First-principles data

Crystal & Space group & Functional & Work function Φ [eV] \\
\hline
trigonal In8Te (10-10) & P-3m1, trigonal & r2SCAN+rVV10 & 4.02 \\